First-principles data

Compound, Symmetry, Method, Result
BaHg4, I4/mmm, r2SCAN, DOS at E_F 0.41 per eV per atom
CrMn2C, P21/m, r2SCAN, Bader volume averaged over Cr sites 10.5 Å³; Bader volume averaged over Mn sites 10.8 Å³; Bader volume averaged over C sites 9.9 Å³